one-shot HSE06 on r2SCAN+rVV10 orbitals and geometries predicts that a freestanding (001)-oriented tetragonal Hf₀.₅Zr₀.₅O₂ (P42/nmc) thin film with a thickness of 6 cation layers (indexed with a = 3.6 Å, b = 3.6 Å, c = 5.2 Å, alternating Hf/Zr layers, coverage of 4 H₂O per 26 Å² surface cell on each side) (remark: not checked against measurements; it may have no barrier to the lower form; some molecules are loosely bound and turn easily; sensitive to the arrangement of H; only metastable; the k-mesh can miss a band edge) has an electron affinity (from the bulk band edge, face with the higher vacuum level) of 2.26 eV and an electron affinity (from the bulk band edge, face with the lower vacuum level) of 2.18 eV.